Calculated properties

* triclinic O55 W18 (space group P-1): r²SCAN lightest principal electron mass 0.35 m₀, effective electron mass mn* in the direction of largest mass 29.93 m₀, energy separation to the next conduction band at the CBM 0.10 eV, minimum CB to CB+1 separation ΔE_min around the CBM 0.03 eV, absolute CBM offset between spin channels 0.00 eV, hole effective mass in the lightest direction 3.18 m₀